First-principles data

NiSi2 in #225, tin hopping between interstitial positions / optB86b-vdW on r²SCAN geometries (remark: not checked against measurements) / migration barrier (in all three dimensions): 1.71 eV / solution energy at the highest saddle (against bulk Sn): 6.64 eV
Al2Pt in #225, gallium diffusion via vacancies, on Al's site, paired with a vacancy of Al / optB86b-vdW on r²SCAN geometries (remark: not checked against measurements; activation energies built on it missed their lab check) / migration barrier (in all three dimensions): 0.94 eV / top of the highest hop in which the guest moves (above the lowest guest-vacancy pair): 0.79 eV
NTa2 in #162, molybdenum hopping between interstitial positions / HSE06 on r²SCAN geometries (remark: not checked against measurements; a hybrid on so coarse a k-mesh is unreliable in a metal) / migration barrier (within the (001) plane): 2.12 eV
Ni3Si in #221, zirconium diffusion via vacancies, on Ni's site, paired with a vacancy of Ni / optB86b-vdW on r²SCAN geometries (remark: not checked against measurements; activation energies built on it missed their lab check) / migration barrier (in all three dimensions): 1.21 eV / top of the highest hop in which the guest moves (above the lowest guest-vacancy pair): 1.21 eV
W2C in P-31m, Fe migration by the interstitial mechanism / DFT-r2SCAN (remark: not checked against measurements) / migration barrier (within the (001) plane): 1.50 eV / migration barrier (in all three dimensions): 1.55 eV / solution energy at the highest saddle (against bulk Fe): 5.09 eV
Ir in #225, rhodium diffusion via vacancies, on Ir's site, paired with a vacancy of Ir / optB86b-vdW on r²SCAN geometries (remark: not checked against measurements) / migration barrier (in all three dimensions): 2.57 eV / top of the highest hop in which the guest moves (above the lowest guest-vacancy pair): 2.24 eV / solute-vacancy binding energy (positive if they attract): 0.01 eV
Hf in P63/mmc, Rh migration by the interstitial mechanism / DFT-r2SCAN (remark: not checked against measurements; activation energies built on it missed their lab check) / migration barrier (along [010]): 0.11 eV / migration barrier (within the (001) plane): 0.13 eV / migration barrier (in all three dimensions): 0.14 eV
VN in P-6m2, Cr migration by the interstitial mechanism / PBEsol on r²SCAN geometries (remark: not checked against measurements) / migration barrier (along [001]): 1.14 eV / upper bound on the migration barrier (in all three dimensions): 1.72 eV / solution energy at the highest saddle (against bulk Cr): 9.93 eV
diffusion of the pair of substitutional Sb and a vacancy on Si sites along the (103)[010] symmetric tilt grain boundary in C11b WSi2 / RPBE (remark: not checked against measurements) / migration barrier (along [010]): 1.60 eV / migration barrier (along [-301]): 2.29 eV / migration barrier in the easiest direction minus the bulk's: 0.62 eV / migration barrier in the easiest direction minus the bulk's, plus the segregation energy: -0.38 eV
diffusion of the pair of substitutional Ru and a vacancy on Al sites along the coincidence interface of Al3Sc(111) with O-terminated α-quartz SiO2(0001), matched at 3:4 surface cells, rotated by 30°, SiO2 strained by 1.7% and 1.7% / DFT-r2SCAN (remark: this method missed its lab check; an idealized interface; a lower structure may exist) / migration barrier (along [10-1]): 2.18 eV / migration barrier (along [-12-1]): 2.18 eV / migration barrier in the easiest direction minus the bulk's: 0.15 eV / migration barrier in the easiest direction minus the bulk's, plus the segregation energy: -2.22 eV
Rh in #225, cadmium diffusion via vacancies, on Rh's site, paired with a vacancy of Rh / PBEsol on r²SCAN geometries (remark: not checked against measurements) / migration barrier (in all three dimensions): 2.05 eV / top of the highest hop in which the guest moves (above the lowest guest-vacancy pair): 0.95 eV / solute-vacancy binding energy (positive if they attract): 0.31 eV
B2Ti in #191, hafnium diffusion via vacancies, on Ti's site, paired with a vacancy of Ti / PBEsol on r²SCAN geometries (remark: not checked against measurements; activation energies built on it missed their lab check) / migration barrier (within the (001) plane): 6.72 eV / upper bound on the migration barrier (in all three dimensions): 10.93 eV / top of the highest hop in which the guest moves (above the lowest guest-vacancy pair): 6.72 eV
migration of Ta vacancies along the (10-12) twin boundary in TaN with the WC structure / DFT-PBEsol (remark: not checked against measurements; the defect probably lies lower away from the boundary) / migration barrier (along [1-210]): 2.42 eV / migration barrier (along [10-1-1]): 3.56 eV / migration barrier in the easiest direction minus the bulk's: 0.55 eV / migration barrier in the easiest direction minus the bulk's, plus the segregation energy: 0.21 eV
AlRh in #221, germanium diffusion via vacancies, on Rh's site, paired with a vacancy of Rh / RPBE on r²SCAN geometries (remark: not checked against measurements; an upper bound; activation energies built on it missed their lab check) / migration barrier (in all three dimensions): 3.03 eV / top of the highest hop in which the guest moves (above the lowest guest-vacancy pair): 0.92 eV
MoSi2 in #139, vanadium hopping between interstitial positions / optB86b-vdW on r²SCAN geometries (remark: not checked against measurements) / migration barrier (within the (001) plane): 0.75 eV / migration barrier (in all three dimensions): 1.94 eV
V2N in P-31m, Mo migration by the vacancy mechanism, on V's site, paired with a vacancy of V / DFT-r2SCAN (remark: not checked against measurements; a lower path may be missing; activation energies built on it missed their lab check) / migration barrier (within the (001) plane): 2.73 eV / upper bound on the migration barrier (in all three dimensions): 3.20 eV / top of the highest hop in which the guest moves (above the lowest guest-vacancy pair): 2.58 eV
diffusion of the pair of substitutional Cu and a vacancy on Ti sites along the Σ3 (112)[1-10] symmetric tilt grain boundary in rock-salt TiN / RPBE (remark: not checked against measurements) / migration barrier (along [1-10]): 2.59 eV / migration barrier (along [11-1]): 3.68 eV / migration barrier in the easiest direction minus the bulk's: -0.02 eV / migration barrier in the easiest direction minus the bulk's, plus the segregation energy: -1.70 eV
SiTi in #62, iridium hopping between interstitial positions, axes b < c < a / RPBE on r²SCAN geometries (remark: not checked against measurements) / migration barrier (along [010]): 1.59 eV / migration barrier (in all three dimensions): 1.59 eV / solution energy at the highest saddle (against bulk Ir): 4.45 eV
IrSi in #62, rhodium diffusion via vacancies, on Ir's site, paired with a vacancy of Ir, axes b < a < c / DFT-r2SCAN (remark: not checked against measurements; an upper bound; activation energies built on it missed their lab check) / migration barrier (along [010]): 2.89 eV / upper bound on the migration barrier (in all three dimensions): 3.05 eV / top of the highest hop in which the guest moves (above the lowest guest-vacancy pair): 2.61 eV
diffusion of the O vacancy along the (100) twin boundary in monoclinic HfO2, charge 0 / DD-PBE0 (remark: the same calculation in r2SCAN missed its lab check) / migration barrier (along [010]): 2.76 eV
cuprite (Cu2O), palladium hopping between interstitial positions, path: the lowest for long-range travel, charge 0 / DFT-r2SCAN (remark: not checked against measurements) / migration barrier: 0.33 eV
CMo in #187, beryllium diffusion via vacancies, on Mo's site, paired with a vacancy of Mo / optB86b-vdW on r²SCAN geometries (remark: not checked against measurements; activation energies built on it missed their lab check) / migration barrier (within the (001) plane): 2.57 eV / upper bound on the migration barrier (in all three dimensions): 3.31 eV / top of the highest hop in which the guest moves (above the lowest guest-vacancy pair): 0.30 eV
AlSc in #221, iridium diffusion via vacancies, on Al's site, paired with a vacancy of Al / RPBE on r²SCAN geometries (remark: not checked against measurements; the whole cell distorts, so it may depend on the cell's size; an upper bound; activation energies built on it missed their lab check) / migration barrier (in all three dimensions): 2.53 eV / top of the highest hop in which the guest moves (above the lowest guest-vacancy pair): 2.34 eV
diffusion of the pair of substitutional Mo and a vacancy on Al sites along the Σ5 (210)[001] symmetric tilt grain boundary in L12 Al3Sc / RPBE (remark: not checked against measurements) / migration barrier (along [001]): 1.23 eV / migration barrier (along [1-20]): 1.77 eV / migration barrier in the easiest direction minus the bulk's: -0.68 eV / migration barrier in the easiest direction minus the bulk's, plus the segregation energy: -1.85 eV